We ran PET-MAD-S 1.6 (machine-learned potential) on Ga2InN2Sb (P3m1) and found that its lowest optical phonon at the zone centre (negative if imaginary) is 35.57 cm⁻¹.